Calculated properties

compound & space group & case & theory & remark & result & experimental value \\
\hline
ordered In₀.₅Al₀.₅Se & I4/mcm, tetragonal & - & r2SCAN meta-GGA & - & calculated energy band gap 0.00 eV & - \\
Mn₃O₄ & I4₁/amd, tetragonal & - & r2SCAN+U+rVV10 & - & incompressibility 148 GPa & bulk modulus 137.4 GPa \\
Mg₃₆C & P3̄m1, trigonal & spin-unpolarized & r2SCAN meta-GGA & - & formation energy per atom 0.03 eV per atom & - \\
Cu₂Rh₃Sb & P3̄m1, trigonal & - & r2SCAN meta-GGA & - & magnetic moment per atom 0.00 μB/atom & - \\
Zr₄GaN₃ & P6₃/mmc, hexagonal & compare: mixture & DFT (PBEsol) & - & GGA-PBEsol atomic volume 13.76 Å^3/atom; PBEsol formation energy -1.617 eV per atom & - \\
wurtzite-derived CdGeN₂ & - & - & r2SCAN meta-GGA & - & ρ 6.72 g/cc; decomposition energy ΔE_d (compound minus competing phases) -10 meV per atom; atomisation energy per atom 3.72 eV per atom & - \\
Zr5Ti7O24 & Pc & - & r2SCAN+rVV10 & - & elastic shear modulus 78 GPa; Young modulus 206 GPa & - \\
CuNd₂Te₄ (101̄) surface & P2₁, monoclinic & - & r2SCAN meta-GGA & - & surface energy γ 0.51 J m-2 & - \\
δ′-Ti₂N & - & - & r2SCAN meta-GGA & −3.46 eV on another face & CO adsorption energy using the regularized-restored SCAN (r²SCAN) functional -4.565 eV & - \\
Cu₂PdTi₂ & P4/nmm, tetragonal & - & r2SCAN meta-GGA & - & magnetic moment per atom 0.00 μB/atom & - \\
Nb3Te & Pm-3n & (110) surface & BEEF-vdW, on RPBE's structures & - & BEEF-vdW hydrogen adsorption energy E_ads -0.80 eV; BEEF-vdW adsorption energy of OH -2.17 eV; hydrogen adsorption energy minus OH adsorption energy calculated with the BEEF-vdW functional 1.36 eV & - \\
Na₁₂Co₄NbO₂₈C₄P₃ & P1, triclinic & - & r2SCAN+U & - & formation energy per atom -2.12 eV per atom & - \\